Simulation summary

Calculations on the band of the C-H stretch of CH bonded to two C and N (2 modes per cell) at the reacting site after the step SiH3(NiPr2) → SiH3* + NiPr2* on uncovered (0001) face of ruthenium (1.0 nm² surface cell) with DFT (PBEsol) (remark: such values missed their lab check in r2SCAN+rVV10; the product may have lower forms) yield a harmonic wavenumber (intensity-weighted mean) of 2530 cm-1.
With binary-encounter-Bethe (BEB) theory on G0W0 levels//ωB97X-D3(BJ), we obtain for gaseous ZnEt(OEt) (name: ethoxo(ethyl)zinc) (remark: not checked against measurements) a total electron-impact ionization cross section at 10 eV of 0.0709 Å², a total electron-impact ionization cross section at 12 eV of 0.626 Å², a total electron-impact ionization cross section at 15 eV of 2.09 Å², a total electron-impact ionization cross section at 20 eV of 5.52 Å², a total electron-impact ionization cross section at 30 eV of 10.7 Å² and a total electron-impact ionization cross section at 50 eV of 15.3 Å².
With r²SCAN+rVV10//rev-vdW-DF2, we obtain for Co(CO)3(NO) adsorbed on (110)-oriented, Al/Co-terminated CoAl after prior adsorption of 4.4 CO per nm² (supercell area of 0.91 nm²) (remark: the same calculation in rev-vdW-DF2 missed its lab check on clean surfaces; the slab's lower magnetic state isn't used) an adsorption energy (negative if bound) of -3.18 eV.
With hybrid DFT (HSE06), we obtain for a Ga atom (bonded to 3 N at 1.92 to 1.95 Å and 1 O at 1.97 Å; 4.0 Å from the defect's centre; 0.9 Å into the GaN from the interface at the Ga face (0001) of GaN) at an O vacancy (charge +2; 2.5 Å into the amorphous HfO2 from the interface at the Ga face (0001) of GaN) in a stack of HfO2 on (0001)-oriented GaN (remark: one small model of the interface) an intrinsic-atomic-orbital (IAO) charge of Ga (ground state) of 0.90 e.
Calculations on the recoil ejection of SiH from the surface of initially bare Si(111), with adatoms and rest atoms (2×2), then modified (added H: 2.6 per nm²) (single trajectory, recoil energy 8.937 eV, whole SiH group kicked along the outward surface normal, 3 Si–Si bonds to the surface, group's Si atom 2.86 Å below the topmost atom, 1.54 nm² cell, 0 K) with r²SCAN molecular dynamics yield a kinetic energy of the SiH along the normal (at 7.12 fs) of 7.94 eV, a kinetic energy of the SiH along the normal (at 14.88 fs) of 5.60 eV, a kinetic energy of the SiH along the normal (at 24.45 fs) of 3.17 eV, a kinetic energy of the SiH along the normal (at 36.15 fs) of 1.80 eV, a kinetic energy of the SiH along the normal (at 52.06 fs) of 1.01 eV and a kinetic energy of the SiH along the normal (at 75.76 fs) of 0.48 eV.
Calculations on an I atom (bonded to Hf; one of 3 alike) of intact adsorbed HfI4 on fluorinated m-HfO2(-111) at a coverage of 18.3 F atoms nm⁻² (at a coverage of 0.76/nm²) with r²SCAN ΔSCF on r²SCAN+rVV10 geometries (remark: not checked against measurements; the surface is metastable, as it has a lower form; at best metastable, as a reacted form is lower; a bond of the surface opens) yield a core-level I 3d5/2 binding-energy shift (relative to I bonded to Hf in gaseous HfI4) of -1.16 eV, an initial-state part of the I 3d5/2 shift (relative to I bonded to Hf in gaseous HfI4) of -0.33 eV and a final-state (screening) part of the I 3d5/2 shift (relative to I bonded to Hf in gaseous HfI4) of -0.83 eV.
With DFT (PBEsol), we obtain for the band of the bend of OH bonded to Si (mixed with the Si-O stretch of OH bonded to Si; motion of the slab's own bonds; the higher in wavenumber of 2 such; one mode per cell) at the reacting site before the step O-MoOCl3* + NH3 → O-MoOCl2(NH2)* + HCl (earlier: MoOCl4 binds at O-H and loses Cl as HCl) on α-cristobalite SiO2(101) surface with 4.9 single silanol groups per nm² (1.6 nm² surface cell) (remark: such values missed their lab check in r2SCAN+rVV10) a harmonic wavenumber of 942 cm-1.
Calculations on the reaction Si-O + H2S → Si-SH + H-O of one molecule with one Si-O bond in Si42C10O64 model of amorphous silicon oxycarbide containing 9 at.% carbon and no hydrogen (one bond chosen as representative, 1.63 Å long, coordination 4 O at the attacked Si and 2 Si at the leaving O, angle at that O 134°) with PBE0-D3(BJ) on r²SCAN+rVV10 geometries (remark: the same calculation in r2SCAN+rVV10 missed its lab check on reaction energies; the glass is a bond-switching model) yield a reaction energy (from the free gas and the empty glass, negative if favourable) of 1.40 eV.
Calculations on CH3CHCHN(CH3)CH3 adsorbed on Ni/Si-terminated NiSi(010) (axes b < a < c) with detailed balance with unit sticking on optB88-vdW//rev-vdW-DF2 (remark: the same calculation in rev-vdW-DF2 missed its lab check on binding energies) yield a log10 of the desorption rate constant in s⁻¹ (200 °C) of -0.5, a log10 of the desorption rate constant in s⁻¹ (300 °C) of 3.0 and a log10 of the desorption rate constant in s⁻¹ (400 °C) of 5.4.
With DFT (r2SCAN), we obtain for the V_N + 2H defect close to the Al2O3/GaN(0001) interface (distance from interface 2 6.2 Å, within GaN, (000-1) N-face in contact with Al2O3) (remark: one site in one model; the passivant doesn't stay bonded at the defect; not checked against measurements) a binding energy (positive if bound) relative to 2 separate atoms of interstitial H 5.1 Å into the GaN (Fermi level at the VBM of GaN) of -0.16 eV.
With rev-vdW-DF2, we obtain for an ordered monolayer of the sulfonic acid C12H26O3S (R-SO3H → RSO3* + H*, R = dodecyl, H* on a surface anion) on bare RuO2(110) (3.4 molecules per nm², 2 per cell) (remark: r2SCAN+rVV10's magnetism here may be an artefact; without spin, though the layer may be magnetic) a number of gauche bonds in the tails of 0 per cell, a mean number of bonds to the surface of 1.5 per molecule and a mean bond length from the molecule's O to the surface's Ru of 2.08 Å.
With LAK on r²SCAN geometries, we obtain for a Zn atom (bonded to 4 O at 1.91 to 2.14 Å) in gallium zinc oxide (amorphous, 1 Ga per 5 Zn) (non-defective cell, melt-quench realization 3) (remark: such values missed their lab check; a learned potential made the glass) a quadrupole coupling C_Q of ⁶⁷Zn of 45.3 MHz.
Calculations on the aluminum–boron complex (Al_{Si}–B_{Si}) in sinoite (disilicon dinitride oxide) (charge -1, spin 1/2, about C1 symmetry, nucleus: Al with 1 O at 1.71 Å and 3 N at 1.80 to 1.90 Å, part of the defect, 1.9 Å from the atom with the most spin) with hybrid DFT (HSE06) yield a net spin on the atom (in its Voronoi cell) of 0.000 electrons, a net s spin on the atom (in its PAW sphere) of -0.003 electrons, a net p spin on the atom (in its PAW sphere) of -0.005 electrons and a net d spin on the atom (in its PAW sphere) of 0.002 electrons.
Calculations on an intermediate of the gas-phase ligand exchange Ta(N(CH3)2)5 + BH3 → TaH(N(CH3)2)4 + BH2N(CH3)2 (singlet, with both the reactant and the product bonds) with PW6B95-D3(BJ)//ωB97X-D3(BJ) (remark: not checked against measurements) yield an enthalpy at 298 K relative to the separated reactants of -174.1 kJ/mol.
Calculations on a Ga atom (bonded to 5 O; 3.78 Å from the defect) at an O vacancy with one H 3.5 Å away (charge -1; as H on metal; the missing O was bonded to 2 Ga and 1 Zn; the metals nearest to the vacant site are Ga at 1.3 Å, Ga at 1.8 Å, Zn at 2.1 Å, Ga at 3.2 Å and Ga at 3.5 Å) in gallium zinc oxide (amorphous, 2 Ga per 1 Zn) with LAK on r²SCAN geometries (remark: such values missed their lab check; a learned potential made the glass; metals trap two of the electrons) yield a quadrupole coupling C_Q of ⁷¹Ga of 16.4 MHz.
Calculations on (0001)-oriented wurtzite Al0.67Sc0.33N between shorted (111)-oriented platinum electrodes (8 cation planes thick, ordered alloy with zigzag chains of the rarer cation, fcc Pt strained to fit the film, single domain, with In in place of all the outermost cations at its top interface, at the top electrode) with RPBE on r²SCAN+rVV10 geometries (remark: the same calculation in r2SCAN+rVV10 missed its lab check; a band edge is near the Fermi level in r2SCAN+rVV10, so carriers may spill into the film; an interface reacted; includes any change in the interface's bonding) yield a change in the electron barrier on polarization switching (pointing away from the electrode minus toward it) of -0.78 eV.
With r²SCAN on HSE06 geometries, we obtain for the fluorine–yttrium complex (F_{O}–Y_{Ge}) in α-quartz germanium(IV) oxide (#152) (charge +1, spin 1/2, about C1 symmetry, nucleus: Ge with 4 O at 1.71 to 1.77 Å, 4.03 Å from the atom with the most spin) a quadrupole coupling eQVzz/h of ⁷³Ge of 27.5 MHz and a net spin on the atom (in its Voronoi cell) of 0.000 electrons.
With r²SCAN+rVV10//rev-vdW-DF2, we obtain for the reaction Ni(tmeda)Cl2* + Al(N(CH3)2)2* → Ni(tmeda)Cl* + Al(N(CH3)2)2Cl* on Al-terminated Ni2Al3(10-11) (tmeda: tetramethylethylenediamine) (remark: the same calculation in rev-vdW-DF2 missed its lab check) an activation barrier from the separately adsorbed reactants of 0.66 eV.
Calculations on tin incorporated on the selenium sublattice in ordered Mg0.5Zn0.5Se (#115) (atomically ordered alloy, growth limit most favourable to defect formation, tin and selenium chemical potentials of 0 and -1.66 eV, respectively, measured from the elements) with r²SCAN+rVV10 with HSE06 band edges (remark: not checked against measurements) yield a formation energy with Fermi level at valence band top (charge +2) of 0.78 eV, a formation energy with Fermi level at valence band top (charge +1) of 1.57 eV, a formation energy with Fermi level at valence band top (charge 0) of 2.89 eV, a formation energy with Fermi level at valence band top (charge -1) of 4.92 eV, a formation energy with Fermi level at valence band top (charge -2) of 8.21 eV and a formation energy with Fermi level in mid gap of 2.89 eV.
Calculations on an interstitial O2 molecule in amorphous Ga-Zn oxide (Ga:Zn = 5:1) (at a site beside a void where it rests at charge 0 as a triplet O2 molecule, with O bonded to no metal, and O bonded to no metal, Fermi level at the conduction band minimum, against O2 gas) with HSE06 (relaxed in HSE06) (remark: a learned potential made the glass; not checked against measurements, and a related check on crystals missed; without dispersion; one site in one model) yield a formation energy (charge 0) of 1.33 eV, a formation energy (charge -1) of 0.50 eV and a formation energy (charge -2) of -0.61 eV.
Calculations on the gas-phase formation of CuCl and Al(CH3)2I from CuI and Al(CH3)2Cl via ligand exchange with ωB97X-D3(BJ) yield a Cu-I distance (reacting bond in the first reactant) of 2.37 Å, a Cu-I Mayer bond order (reacting bond in the first reactant) of 1.04, a Hirshfeld charge on the Cu in the first reactant of 0.36 e, a Al-Cl distance (reacting bond in the second reactant) of 2.11 Å, a Al-Cl Mayer bond order (reacting bond in the second reactant) of 1.14 and a Hirshfeld charge on the Al in the second reactant of 0.58 e.
With hybrid DFT (HSE06), we obtain for the vacancy–hydrogen complex (v_{O}–H_{i}) in θ-aluminum(III) oxide (#12) (charge 0, spin 1/2, on the O site with 3 Al at a mean 1.79 Å, about Cs symmetry, nucleus: Al with 6 O at 1.85 to 2.00 Å, 3.25 Å from the atom with the most spin, mean of 2 alike) (remark: this charge is never the stable one) a quadrupole coupling eQVzz/h of ²⁷Al of 2.89 MHz, a field-gradient asymmetry η of 0.72, a net spin on the atom (in its Voronoi cell) of 0.004 electrons, a net s spin on the atom (in its PAW sphere) of 0.002 electrons, a net p spin on the atom (in its PAW sphere) of 0.002 electrons and a net d spin on the atom (in its PAW sphere) of 0.001 electrons.
With DFT (r2SCAN), we obtain for an O atom (bonded to 1 In, 2 Ga and 1 Zn; 2.90 Å from the defect) at two interstitial H from a split H2 (charge 0; as one H on metal and a hydroxyl; the metals nearest to either H are Zn at 1.6 Å, Ga at 2.4 Å, Zn at 2.5 Å, Ga at 2.6 Å and Zn at 2.7 Å) in amorphous InGaZnO4 of low density (5.53 g/cm³) (remark: not checked against measurements; a learned potential made the glass; with the core hole its sign may differ) an initial-state O 1s binding-energy shift (relative to its element's mean in the defect-free film) of -0.06 eV and an initial-state O 1s binding-energy shift (relative to the same atom without the defect) of 0.38 eV.
With rev-vdW-DF2//r²SCAN+rVV10, we obtain for WF6 on Ge(100)(2×1) with a single SH and a single H on each dimer, the SH groups aligned on one side of the row (intact molecule, surface coverage 0.78 nm^-2) (remark: not checked against measurements; the gap nearly closes, so it's sensitive to the cell and method) an adsorption energy (negative if bound) of -0.27 eV.
With r²SCAN ΔSCF on r²SCAN+rVV10 geometries, we obtain for a Cl atom (bonded to Si, and to Si of the surface) of intact adsorbed SiMe3Cl on bare β-Si3N4(10-10) (coverage 0.76 per nm²) (remark: its lab check passed, but had no case like this; at best metastable, as a reacted form is lower) a core-level Cl 2p3/2 binding energy (from the vacuum level of the adsorbate-free surface, calibrated to one measured line) of 206.95 eV.
With DFT (r2SCAN), we obtain for a Zn atom (bonded to 4 O; 3.88 Å from the defect) at interstitial H (charge +1; as a hydroxyl; nearest metals Zn at 2.4 Å, Ga at 2.4 Å, Zn at 2.6 Å, In at 2.7 Å and Ga at 2.8 Å) in amorphous oxide with a metal composition of In:Ga:Zn = 1:1:4 (remark: not checked against measurements; a learned potential made the glass; includes a lasting rearrangement of the glass; without the cell's charged background, about 0.2 eV higher per unit of positive charge; with the core hole its sign may differ) an initial-state Zn 1s binding-energy shift (relative to its element's mean in the defect-free film) of 0.08 eV and an initial-state Zn 1s binding-energy shift (relative to the same atom without the defect) of 0.03 eV.
With LAK on r²SCAN geometries, we obtain for an O atom (bonded to 4 In; 2.58 Å from the defect) at an O vacancy with one H 3.7 Å away (charge -1; as H on metal; the missing O was bonded to 2 In and 1 Ga; the metals nearest to the vacant site are In at 2.0 Å, In at 2.0 Å, In at 3.4 Å, In at 3.4 Å and In at 3.5 Å) in indium gallium oxide (amorphous, 3 In per 1 Ga) (remark: such values missed their lab check; a learned potential made the glass; metals trap two of the electrons, and in HSE06 such forms are almost never as stable as charge +1) a quadrupole coupling C_Q of ¹⁷O of -1.76 MHz.
With r²SCAN-D4/SMD//B3LYP-D4, we obtain for the aqueous cleavage of the Si-O bond of Si(OH)2-O in the ring Si(OH)2O(SiH2O)4 (a cluster model of SiO2) by OH⁻ with N(CH3)4⁺ (reactants plus 3 explicit H2O, preformed etchant complex conc. 1 M, associative mechanism) (remark: this method missed its lab check; the change with temperature is unreliable) a log10 of the Eyring rate per bond in s⁻¹ (80 °C, 1 mol/L of preassociated etchant) of 3.2.
With DFT (r2SCAN), we obtain for the nitrogen–sodium complex (N_{O}–Na_{Mg}) in rock-salt magnesium monoxide (charge +4, Cs symmetry, local vibrational mode: the highest of 3) (remark: its lab check passed, but had no case like this) an isotope shift of the harmonic wavenumber (¹⁵N in place of ¹⁴N at the defect's N) of -22.1 cm-1.
Calculations on v_{Al} migration in gold dialuminide (#225) (native-atom diffusion, not impurity diffusion) with DFT (r2SCAN) (remark: not checked against measurements; activation energies built on it missed their lab check) yield a migration barrier (in all three dimensions) of 1.09 eV.
Calculations on the sulfur–vacancy complex (S_{As}–v_{Ga}) in CuAu-type In0.5Ga0.5As (atomically ordered alloy, global-minimum geometry for each charge state q) with HSEsol (remark: not checked against measurements) yield a relaxation volume (charge -1, Fermi level at the valence band top) of -17.0 Å³, a relaxation volume (charge -1, Fermi level at the conduction band bottom) of -32.3 Å³, a slope of the formation energy with tensile biaxial strain in the (001) plane (charge -1, Fermi level at the valence band top) of 58 meV/%, a slope of the formation energy with tensile strain under uniaxial stress along [100] of the tetragonal cell (charge -1, Fermi level at the valence band top, minimum over orientations) of 22 meV/% and a slope of the formation energy with tensile strain under uniaxial stress along [100] of the tetragonal cell (charge -1, Fermi level at the valence band top, maximum over orientations) of 35 meV/%.
Calculations on a single Pd adatom on one-layer MoTe2 with transition-state theory on r²SCAN+rVV10 (remark: this method missed its lab check on barriers) yield a rate per path of hopping in the easiest direction (25 °C) of 13000 s⁻¹, a rate per path of hopping in the easiest direction (100 °C) of 670000 s⁻¹, a rate per path of hopping in the easiest direction (250 °C) of 6.2e+07 s⁻¹ and a rate per path of hopping in the easiest direction (400 °C) of 7.6e+08 s⁻¹.